First-principles data

1. the gas-phase insertion Nb(CH3)3Cl2 + SiF2 → Nb(SiF2CH3)(CH3)2Cl2: transition-state theory with Eckart tunneling on PBE0-D3(BJ)//ωB97X-D3(BJ) (remark: the same calculation in ωB97M-V missed its lab check on rates; overstated, as the saddle lies below the reactants; may be far slower at low pressure) log10 of the rate constant in cm³ molecule⁻¹ s⁻¹ (100 °C, high-pressure limit) -12.6, log10 of the rate constant in cm³ molecule⁻¹ s⁻¹ (200 °C, high-pressure limit) -12.8, log10 of the rate constant in cm³ molecule⁻¹ s⁻¹ (300 °C, high-pressure limit) -12.9, log10 of the rate constant in cm³ molecule⁻¹ s⁻¹ (400 °C, high-pressure limit) -13.0